{"formula": "SnZnSe2", "sg": "P63mc", "xc": "HISS+SOC", "theoretical smallest direct gap [eV]": 1.780}
{"formula": "SnHgS2", "sg": "#156", "xc": "evGW0@r2SCAN", "theoretical smallest direct gap [eV]": 2.039}